NiRu₂ (space group #139) by vdW-DF-C09 → average DOS within approximately ±0.2 eV of the Fermi level 1.240 states/eV per atom, ⟨v_F⟩ 3.690 10⁵ m/s
RhLa₂ (space group #166) by MS2 → average DOS within approximately ±0.2 eV of the Fermi level 1.076 states/eV per atom, ⟨v_F⟩ 3.377 10⁵ m/s
BiSnAg₄ (space group #216) by r2SCAN+SOC → average DOS within approximately ±0.2 eV of the Fermi level 0.383 states/eV per atom
ZrCaP₂ (space group #166) by DFT (PBEsol) → average DOS within approximately ±0.2 eV of the Fermi level 0.162 states/eV per atom, ⟨v_F⟩ 6.074 10⁵ m/s, G_Hill 55.83 GPa, VRH-averaged elastic modulus E 138.0 GPa, elastic constant C11 159.5 GPa, elastic constant C12 42.96 GPa